Formula & Space group & Method & Mixing energy relative to Rb$_3$AuGe$_4$ and Cs$_3$AuGe$_4$ in the Pmmn structure [meV/atom] \\
\hline
Au$_2$Rb$_5$CsGe$_8$ & Pmm2, orthorhombic & DFT-LDA & -0.609 \\